Q: What does MACE-MPA-0 (machine-learned potential) give for orthorhombic lead magnesium mercury telluride (Pb3MgHg2Te6) [Cmmm, no. 65]?
A: The G_Hill is 15.70 GPa, the VRH-averaged elastic modulus E is 41.21 GPa, the Poisson's ratio νH in the Hill approximation is 0.312, the polycrystalline longitudinal elastic wave velocity vl is 2.724 km s⁻¹, the polycrystalline transverse sound velocity is 1.423 km s⁻¹ and the Debye temperature (elastic) is 148.7 K.

Task: estimate the PET-MAD-S 1.6 (machine-learned potential) result for monoclinic HfCs2F4Cl2 [C2/m, no. 12].
Answer: G_Hill 5.05 GPa, VRH-averaged elastic modulus E 13.65 GPa, Poisson's ratio νH in the Hill approximation 0.350, polycrystalline longitudinal elastic wave velocity vl 2.230 km s⁻¹, polycrystalline transverse sound velocity 1.071 km s⁻¹ and Debye temperature (elastic) 123.0 K

Task: estimate the MACE-MPA-0 (machine-learned potential) result for double perovskite WCdBa2O6.
Answer: G_Hill 48.85 GPa, VRH-averaged elastic modulus E 127.7 GPa, elastic stiffness coefficient c11 178.0 GPa, elastic stiffness coefficient c12 76.04 GPa, elastic stiffness coefficient c44 47.48 GPa and Poisson's ratio νH in the Hill approximation 0.307

Q: What does PET-OMat-S (machine-learned potential) give for rhombohedral sodium lutetium selenide (NaLuSe2) [R-3m, no. 166]?
A: The G_Hill is 25.32 GPa, the VRH-averaged elastic modulus E is 62.62 GPa, the elastic stiffness coefficient c11 is 89.03 GPa, the elastic stiffness coefficient c12 is 24.50 GPa, the elastic stiffness coefficient c13 is 19.60 GPa and the elastic stiffness coefficient c33 is 58.81 GPa.

Task: estimate the PBEsol result for tetragonal FeSr2AsO6 [I4/m, no. 87] (FM).
Answer: G_Hill 76.66 GPa, VRH-averaged elastic modulus E 199.7 GPa, elastic stiffness coefficient c11 302.9 GPa, elastic stiffness coefficient c12 78.03 GPa, elastic stiffness coefficient c13 126.5 GPa and elastic stiffness coefficient c33 246.3 GPa

Task: estimate the PET-OMat-S (machine-learned potential) result for hexagonal Al3AgCoPdHf3 [P-6, no. 174].
Answer: G_Hill 53.55 GPa, VRH-averaged elastic modulus E 140.7 GPa, elastic stiffness coefficient c11 198.1 GPa, elastic stiffness coefficient c12 74.50 GPa, elastic stiffness coefficient c13 112.6 GPa and elastic stiffness coefficient c33 142.8 GPa

Task: estimate the PET-OMat-S (machine-learned potential) result for orthorhombic vanadium niobium boride (V2NbB4) [Immm, no. 71].
Answer: G_Hill 212.2 GPa, VRH-averaged elastic modulus E 500.7 GPa, Poisson's ratio νH in the Hill approximation 0.180, polycrystalline longitudinal elastic wave velocity vl 9.437 km s⁻¹, polycrystalline transverse sound velocity 5.897 km s⁻¹ and Debye temperature (elastic) 921.3 K

Task: estimate the PET-OMat-S (machine-learned potential) result for tetragonal V-Pd-Ni compound V2PdNi3 [P4/mmm, no. 123].
Answer: G_Hill 72.08 GPa, VRH-averaged elastic modulus E 191.7 GPa, elastic stiffness coefficient c11 330.1 GPa, elastic stiffness coefficient c12 96.64 GPa, elastic stiffness coefficient c13 137.6 GPa and elastic stiffness coefficient c33 286.0 GPa

Task: estimate the PET-OMat-S (machine-learned potential) result for monoclinic Co-Ni-Cu-Al compound CoNiCu4Al4 [Cm, no. 8].
Answer: G_Hill 51.89 GPa, VRH-averaged elastic modulus E 136.7 GPa, Poisson's ratio νH in the Hill approximation 0.317, polycrystalline longitudinal elastic wave velocity vl 5.683 km s⁻¹, polycrystalline transverse sound velocity 2.940 km s⁻¹ and Debye temperature (elastic) 413.9 K

Q: What does PBEsol give for tetragonal rubidium copper carbide (RbCuC2) [P4_2/mmc, no. 131]?
A: The G_Hill is 14.14 GPa, the VRH-averaged elastic modulus E is 36.78 GPa, the elastic stiffness coefficient c11 is 176.1 GPa, the elastic stiffness coefficient c12 is 3.88 GPa and the elastic stiffness coefficient c13 is 7.61 GPa.

Q: What does r2SCAN give for ScCuTe2 [R-3m]?
A: The G_Hill is 15.04 GPa, the VRH-averaged elastic modulus E is 41.75 GPa, the elastic stiffness coefficient c11 is 101.8 GPa, the elastic stiffness coefficient c12 is 40.91 GPa and the elastic stiffness coefficient c13 is 42.41 GPa.

Q: What does PET-OMat-S (machine-learned potential) give for monoclinic Fe-Pd-Ni compound Fe2Pd3Ni3 [Pm, no. 6]?
A: The G_Hill is 55.20 GPa, the VRH-averaged elastic modulus E is 149.1 GPa, the Poisson's ratio νH in the Hill approximation is 0.351, the polycrystalline longitudinal elastic wave velocity vl is 4.951 km s⁻¹, the polycrystalline transverse sound velocity is 2.374 km s⁻¹ and the Debye temperature (elastic) is 339.2 K.

Task: estimate the EAM (force field) result for Ag9Cu [Pmmm] (remark: doubtful: it relaxed to a cell whose proportions differ from the given one's by over 8%).
Answer: G_Hill 32.08 GPa, VRH-averaged elastic modulus E 87.62 GPa, Poisson's ratio νH in the Hill approximation 0.366, polycrystalline longitudinal elastic wave velocity vl 3.837 km s⁻¹, polycrystalline transverse sound velocity 1.765 km s⁻¹ and Debye temperature (elastic) 231.7 K

Q: What does MACE-MPA-0 (machine-learned potential) give for hexagonal Mg-Hf compound MgHf5 [P-62m, no. 189]?
A: The G_Hill is 50.49 GPa, the VRH-averaged elastic modulus E is 130.5 GPa, the elastic stiffness coefficient c11 is 164.7 GPa, the elastic stiffness coefficient c12 is 73.87 GPa, the elastic stiffness coefficient c13 is 68.18 GPa and the elastic stiffness coefficient c33 is 194.0 GPa.

Task: estimate the PET-MAD-S 1.6 (machine-learned potential) result for tetragonal MgGeTe2 [P4/mmm, no. 123].
Answer: G_Hill 35.02 GPa, VRH-averaged elastic modulus E 84.24 GPa, elastic stiffness coefficient c11 91.67 GPa, elastic stiffness coefficient c12 38.44 GPa, elastic stiffness coefficient c13 13.16 GPa and elastic stiffness coefficient c33 112.0 GPa

Task: estimate the MACE-MPA-0 (machine-learned potential) result for orthorhombic Ag2GeS2Te [Cmc2_1, no. 36].
Answer: G_Hill 11.69 GPa, VRH-averaged elastic modulus E 32.06 GPa, Poisson's ratio νH in the Hill approximation 0.371, polycrystalline longitudinal elastic wave velocity vl 3.340 km s⁻¹, polycrystalline transverse sound velocity 1.514 km s⁻¹ and Debye temperature (elastic) 171.5 K

Task: estimate the rigid-ion Morse (force field) result for rhombohedral Al2MnGeO6 [R3, no. 146].
Answer: G_Hill 99.35 GPa, VRH-averaged elastic modulus E 257.5 GPa, elastic stiffness coefficient c11 384.0 GPa, elastic stiffness coefficient c12 159.5 GPa, elastic stiffness coefficient c13 107.2 GPa and elastic stiffness coefficient c33 379.0 GPa

Task: estimate the PET-OMAD-S (machine-learned potential) result for rhombohedral BiNiO3 (bismuth nickel oxide) [R3c, no. 161].
Answer: G_Hill 49.25 GPa, VRH-averaged elastic modulus E 132.3 GPa, elastic stiffness coefficient c11 239.7 GPa, elastic stiffness coefficient c12 147.6 GPa, elastic stiffness coefficient c13 90.33 GPa and elastic stiffness coefficient c33 172.2 GPa

Q: What does PET-OMAD-S (machine-learned potential) give for orthorhombic Hg2BeSSe2 [Imm2, no. 44]?
A: The G_Hill is 23.35 GPa, the VRH-averaged elastic modulus E is 62.14 GPa, the Poisson's ratio νH in the Hill approximation is 0.331, the polycrystalline longitudinal elastic wave velocity vl is 3.581 km s⁻¹, the polycrystalline transverse sound velocity is 1.801 km s⁻¹ and the Debye temperature (elastic) is 211.2 K.

Task: estimate the PET-OMat-S (machine-learned potential) result for NaAg2TlSe2 [P-3m1].
Answer: G_Hill 12.38 GPa, VRH-averaged elastic modulus E 32.75 GPa, elastic stiffness coefficient c11 76.48 GPa, elastic stiffness coefficient c12 43.46 GPa, elastic stiffness coefficient c13 19.01 GPa and elastic stiffness coefficient c33 24.54 GPa

Q: What does PET-MAD-S 1.6 (machine-learned potential) give for hexagonal cesium yttrium oxide (CsYO2) [P6_3/mmc, no. 194] (10 GPa)?
A: The G_Hill is 55.05 GPa, the VRH-averaged elastic modulus E is 143.6 GPa, the elastic stiffness coefficient c11 is 235.0 GPa, the elastic stiffness coefficient c12 is 86.83 GPa, the elastic stiffness coefficient c13 is 66.59 GPa and the elastic stiffness coefficient c33 is 199.8 GPa.

Task: estimate the MACE-MPA-0 (machine-learned potential) result for Fe6Mn5Ni [Immm].
Answer: G_Hill 89.47 GPa, VRH-averaged elastic modulus E 214.6 GPa, Poisson's ratio νH in the Hill approximation 0.199, polycrystalline longitudinal elastic wave velocity vl 5.325 km s⁻¹, polycrystalline transverse sound velocity 3.264 km s⁻¹ and Debye temperature (elastic) 482.1 K

Q: What does PET-OMAD-S (machine-learned potential) give for rhombohedral Nb-W compound Nb2W3 [R-3m, no. 166]?
A: The G_Hill is 80.11 GPa, the VRH-averaged elastic modulus E is 215.6 GPa, the elastic stiffness coefficient c11 is 338.0 GPa, the elastic stiffness coefficient c12 is 177.7 GPa, the elastic stiffness coefficient c13 is 183.7 GPa and the elastic stiffness coefficient c33 is 332.7 GPa.

Q: What does HSE06 give for cubic Ti-In compound TiIn7 [Fm-3m, no. 225] (remark: doubtful)?
A: The G_Hill is 5.23 GPa, the VRH-averaged elastic modulus E is 15.23 GPa, the elastic stiffness coefficient c44 is 2.27 GPa, the Poisson's ratio νH in the Hill approximation is 0.455, the polycrystalline longitudinal elastic wave velocity vl is 2.915 km s⁻¹ and the polycrystalline transverse sound velocity is 0.837 km s⁻¹.

Task: estimate the MACE-MPA-0 (machine-learned potential) result for monoclinic hafnium zirconium cobalt boride (HfZrCo2B6) [C2/m, no. 12].
Answer: G_Hill 165.2 GPa, VRH-averaged elastic modulus E 410.8 GPa, Poisson's ratio νH in the Hill approximation 0.243, polycrystalline longitudinal elastic wave velocity vl 7.733 km s⁻¹, polycrystalline transverse sound velocity 4.505 km s⁻¹ and Debye temperature (elastic) 709.3 K

Task: estimate the MACE-MPA-0 (machine-learned potential) result for tetragonal Sc-Rh-Pd compound Sc5Rh4Pd [P4/mmm, no. 123].
Answer: G_Hill 50.07 GPa, VRH-averaged elastic modulus E 132.8 GPa, elastic stiffness coefficient c11 198.5 GPa, elastic stiffness coefficient c12 92.30 GPa, elastic stiffness coefficient c13 95.30 GPa and elastic stiffness coefficient c33 182.4 GPa

Q: What does MACE-MPA-0 (machine-learned potential) give for cubic cadmium lead telluride (Cd3PbTe4) [Pm-3m, no. 221]?
A: The G_Hill is 18.33 GPa, the VRH-averaged elastic modulus E is 47.79 GPa, the elastic stiffness coefficient c11 is 74.22 GPa, the elastic stiffness coefficient c12 is 23.66 GPa, the elastic stiffness coefficient c44 is 14.76 GPa and the Poisson's ratio νH in the Hill approximation is 0.303.

Task: estimate the SevenNet-0 (machine-learned potential) result for rhombohedral nickel platinum fluoride (NiPtF6) [R-3, no. 148].
Answer: G_Hill 22.96 GPa, VRH-averaged elastic modulus E 58.27 GPa, Poisson's ratio νH in the Hill approximation 0.269, polycrystalline longitudinal elastic wave velocity vl 3.501 km s⁻¹, polycrystalline transverse sound velocity 1.969 km s⁻¹ and Debye temperature (elastic) 278.2 K

Q: What does PET-MAD-S 1.6 (machine-learned potential) give for monoclinic Pb5Ge4Si7 [Pm, no. 6]?
A: The G_Hill is 21.52 GPa, the VRH-averaged elastic modulus E is 57.14 GPa, the Poisson's ratio νH in the Hill approximation is 0.328, the polycrystalline longitudinal elastic wave velocity vl is 3.740 km s⁻¹, the polycrystalline transverse sound velocity is 1.893 km s⁻¹ and the Debye temperature (elastic) is 212.4 K.

Q: What does PET-OMat-S (machine-learned potential) give for AgGaTe2 [P-4m2]?
A: The G_Hill is 15.86 GPa, the VRH-averaged elastic modulus E is 42.00 GPa, the elastic stiffness coefficient c11 is 63.26 GPa, the elastic stiffness coefficient c12 is 20.89 GPa, the elastic stiffness coefficient c13 is 33.69 GPa and the elastic stiffness coefficient c33 is 55.84 GPa.

Task: estimate the PET-MAD-S 1.6 (machine-learned potential) result for cubic cadmium palladium boride (Cd2Pd6B) [Fm-3m, no. 225].
Answer: G_Hill 52.26 GPa, VRH-averaged elastic modulus E 140.0 GPa, elastic stiffness coefficient c11 198.6 GPa, elastic stiffness coefficient c12 118.7 GPa, elastic stiffness coefficient c44 62.54 GPa and Poisson's ratio νH in the Hill approximation 0.339

Task: estimate the PET-OMat-S (machine-learned potential) result for tetragonal magnesium mercury selenide (MgHgSe2) [P-4m2, no. 115].
Answer: G_Hill 15.16 GPa, VRH-averaged elastic modulus E 40.66 GPa, elastic stiffness coefficient c11 67.90 GPa, elastic stiffness coefficient c12 24.68 GPa, elastic stiffness coefficient c13 36.72 GPa and elastic stiffness coefficient c33 51.66 GPa